Simulation summary

According to rev-vdW-DF2, the Ru deposition reaction RuF₅(g) + 5/6 (CH₃)₃CNH₂(g) → Ru(s) + 5/6 CH₃CCH(g) + 5/6 HCN(g) + 5 HF(g) (remark: this method missed its lab check, putting depositions too far uphill) has an electronic contribution to the reaction energy of 0.14 eV, a reaction Gibbs energy at 200 °C with all gaseous species at partial pressures of 1 bar of -3.43 eV, a reaction Gibbs energy at 300 °C with all gaseous species at partial pressures of 1 bar of -4.11 eV and a reaction Gibbs energy at 400 °C with all gaseous species at partial pressures of 1 bar of -4.79 eV. According to RPBE//rev-vdW-DF2, the reaction 2 MoOF4(g) + 3/2 N2H4(g) → Mo(s) + MoO2F2(g) + 3/2 N2(g) + 6 HF(g) (remark: this method missed its lab check, putting depositions too far uphill) has an electronic contribution to the reaction energy of 1.20 eV, a reaction Gibbs energy at 200 °C with all gaseous species at partial pressures of 1 bar of -2.47 eV, a reaction Gibbs energy at 300 °C with all gaseous species at partial pressures of 1 bar of -3.15 eV and a reaction Gibbs energy at 400 °C with all gaseous species at partial pressures of 1 bar of -3.85 eV. According to optB88-vdW//rev-vdW-DF2, the reaction Rh(MeCp)(chd)(g) → Rh(s) + cyclo[C(CH2)CHCHCHCH](g) + C6H6(g) + 3/2 H2(g) (chd: 1,3-cyclohexadiene) (remark: this method missed its lab check, putting depositions too far uphill) has an electronic contribution to the reaction energy of 0.95 eV, a reaction Gibbs energy at 200 °C with all gaseous species at partial pressures of 1 bar of -1.11 eV, a reaction Gibbs energy at 300 °C with all gaseous species at partial pressures of 1 bar of -1.46 eV and a reaction Gibbs energy at 400 °C with all gaseous species at partial pressures of 1 bar of -1.81 eV. According to rev-vdW-DF2, the reaction 1/2 AlH3(N(CH3)3)(g) + 1/2 [IrCl3]2(g) → Ir(s) + 1/2 AlCl3(g) + 1/2 N(CH3)3(g) + 3/2 HCl(g) (remark: this method missed its lab check, putting depositions too far uphill) has an electronic contribution to the reaction energy of -3.40 eV, a reaction Gibbs energy at 200 °C with all gaseous species at partial pressures of 1 bar of -4.38 eV, a reaction Gibbs energy at 300 °C with all gaseous species at partial pressures of 1 bar of -4.58 eV and a reaction Gibbs energy at 400 °C with all gaseous species at partial pressures of 1 bar of -4.77 eV.